compound	symmetry	theory	result
Ca8PbCu7F32	Cmmm	HSE06	volume 13.2 Å³/atom
LiCdZnGaO4	Pc	r²SCAN	shear modulus 37 GPa; Young's modulus 99 GPa